B<sub>2</sub>Co<sub>2</sub>La in I4/mmm, -3% (001) biaxial strain | LDA | density of states within about 0.2 eV of the Fermi level 0.463 states/eV per atom | energy relative to the unstrained cell 24.43 meV/atom | mean in-plane stress, positive in tension -9.992 GPa
BiTe in Fm-3m | HSE06 | density of states within about 0.2 eV of the Fermi level 0.743 states/eV per atom | mean Fermi velocity 12.97 10⁵ m/s
ordered Sn<sub>0.5</sub>Ge<sub>0.25</sub>Si<sub>0.25</sub> in Pmm2, [010] axis strained uniaxially by -1.5% | PBEsol | density of states within about 0.2 eV of the Fermi level 0.073 states/eV per atom | energy relative to the unstrained cell 1.722 meV/atom | uniaxial stress, positive in tension -1.282 GPa
BiPtTe in Pmn2<sub>1</sub>, [001] axis strained uniaxially by +1.6% | PBEsol | density of states within about 0.2 eV of the Fermi level 0.530 states/eV per atom | energy relative to the unstrained cell 1.950 meV/atom | uniaxial stress, positive in tension 1.467 GPa
GaMg in Pm-3m | HISS | density of states within about 0.2 eV of the Fermi level 0.310 states/eV per atom | mean Fermi velocity 16.15 10⁵ m/s
C<sub>4</sub>MoTaTi<sub>2</sub> in P2/m | WC | density of states within about 0.2 eV of the Fermi level 0.362 states/eV per atom
GaMoY in P4/nmm | r2SCAN+rVV10 | density of states within about 0.2 eV of the Fermi level 0.382 states/eV per atom | spin polarisation near the Fermi level 36.31 % | largest spin moment on one atom 0.268 μB
CuHfSc<sub>2</sub> in P4/mmm | r2SCAN | density of states within about 0.2 eV of the Fermi level 1.030 states/eV per atom | mean Fermi velocity 2.775 10⁵ m/s
CdCuLa<sub>2</sub>Si<sub>2</sub> in P-6m2 | SCAN | density of states within about 0.2 eV of the Fermi level 0.704 states/eV per atom
F<sub>6</sub>RhSr in R-3, in the CaRhF<sub>6</sub> lattice | vdW-DF-cx | density of states within about 0.2 eV of the Fermi level 0.917 states/eV per atom | spin polarisation near the Fermi level -96.09 % | largest spin moment on one atom 0.635 μB
Bi<sub>2</sub>Mn in Pnnm | HSE06 (remark: not the ground state; doubtful: it relaxed to a cell whose proportions differ from the given one's by over 8%) | density of states within about 0.2 eV of the Fermi level 0.276 states/eV per atom | spin polarisation near the Fermi level 35.63 % | largest spin moment on one atom 4.618 μB
Cu<sub>2</sub>Ga<sub>4</sub>Sc in R-3m, in the ScIr<sub>2</sub>Ga<sub>4</sub> lattice | r2SCAN | density of states within about 0.2 eV of the Fermi level 0.312 states/eV per atom
Ca<sub>4</sub>FeN<sub>2</sub>NiPt<sub>2</sub> in I4/mmm | LDA | density of states within about 0.2 eV of the Fermi level 0.494 states/eV per atom | spin polarisation near the Fermi level -31.25 % | largest spin moment on one atom 1.611 μB
NiPd<sub>2</sub>Ti in P4/mmm, at 6 GPa | optB86b-vdW | density of states within about 0.2 eV of the Fermi level 0.515 states/eV per atom | mean Fermi velocity 2.090 10⁵ m/s
BaNNi<sub>2</sub>Si<sub>2</sub> in I4/mmm | r2SCAN+rVV10 | density of states within about 0.2 eV of the Fermi level 0.419 states/eV per atom
CaMg<sub>6</sub>Sc in P-6m2, in the CaMg<sub>6</sub>Y lattice | PBEsol | density of states within about 0.2 eV of the Fermi level 0.818 states/eV per atom
Mo<sub>4</sub>Pt<sub>3</sub>Rh in Cmm2 | HSE06 | density of states within about 0.2 eV of the Fermi level 0.455 states/eV per atom
AuV in P4/mmm, in the VPt lattice | r2SCAN+SOC | density of states within about 0.2 eV of the Fermi level 1.146 states/eV per atom | mean Fermi velocity 3.485 10⁵ m/s | Drude plasma energy (mean over directions) 5.739 eV | Drude plasma energy (in the basal plane) 6.030 eV | Drude plasma energy (along c) 5.108 eV | resistivity times mean free path, ρλ (mean over directions) 6.174 10⁻¹⁶ Ω m²
Au<sub>3</sub>Sn in Pmmn | r2SCAN | density of states within about 0.2 eV of the Fermi level 0.233 states/eV per atom
ordered NbAs<sub>0.25</sub>P<sub>0.75</sub> in C2, +0.75% (001) biaxial strain | r2SCAN | density of states within about 0.2 eV of the Fermi level 0.113 states/eV per atom | energy relative to the unstrained cell 2.428 meV/atom | mean in-plane stress, positive in tension 3.083 GPa
Heusler Ru<sub>2</sub>SiV, at 7.5 GPa | LDA (remark: not the ground state) | density of states within about 0.2 eV of the Fermi level 1.084 states/eV per atom | mean Fermi velocity 1.908 10⁵ m/s | spin polarisation near the Fermi level 23.73 % | largest spin moment on one atom 0.318 μB
Zr3Nb3Ir2 in R32, on the lattice of Ti3Nb3Ir2 | LDA | density of states within about 0.2 eV of the Fermi level 0.741 states/eV per atom
ZnSc2Zr in P4/mmm | HSE12s+SOC | density of states within about 0.2 eV of the Fermi level 0.743 states/eV per atom | mean Fermi velocity 2.685 10⁵ m/s
Ca<sub>2</sub>CoRh<sub>3</sub> in R-3m | optB88-vdW | density of states within about 0.2 eV of the Fermi level 1.081 states/eV per atom | spin polarisation near the Fermi level -36.08 % | largest spin moment on one atom 1.302 μB
ordered Nb<sub>0.5</sub>Ta<sub>0.5</sub>Al in Cmmm | LDA | density of states within about 0.2 eV of the Fermi level 0.441 states/eV per atom
Al<sub>2</sub>NTi<sub>6</sub> in Fm-3m | WC | density of states within about 0.2 eV of the Fermi level 1.357 states/eV per atom
AsGePZn in R3m, at 1 GPa | HSE06 | density of states within about 0.2 eV of the Fermi level 0.012 states/eV per atom
Ta3WAs4 in C2 | r2SCAN | density of states within about 0.2 eV of the Fermi level 0.413 states/eV per atom
BCo<sub>2</sub>GeLu in I4mm | PBEsol | density of states within about 0.2 eV of the Fermi level 0.420 states/eV per atom | shear modulus (Hill average) 107.6 GPa | Young's modulus (Hill average) 265.2 GPa | elastic constant C11 300.6 GPa | elastic constant C12 123.7 GPa | elastic constant C13 111.2 GPa
LiZr<sub>5</sub> in P4/mmm | MS-PBEl | density of states within about 0.2 eV of the Fermi level 1.135 states/eV per atom
Ag<sub>2</sub>CuSiTe<sub>4</sub> in I-42m | TM | density of states within about 0.2 eV of the Fermi level 0.515 states/eV per atom
CoHfNiSi<sub>3</sub> in R3m, -1% (0001) biaxial strain | TM | density of states within about 0.2 eV of the Fermi level 0.336 states/eV per atom | energy relative to the unstrained cell 2.686 meV/atom | mean in-plane stress, positive in tension -2.715 GPa